Calculated properties

When a random solid solution of Ga0.733Ir0.267As (F-43m) is calculated with r2SCAN, the mean atomic volume is 22.2 Å^3/atom.
When InCrSe3 (Cmc21) is calculated with r²SCAN+rVV10, the mean atomic volume is 23.7 Å^3/atom.